Calculated properties

F4LiY (No. 88), (001) facet, 5.3-Å-thick slab | HSE06 | surface formation energy: 0.7 J m-2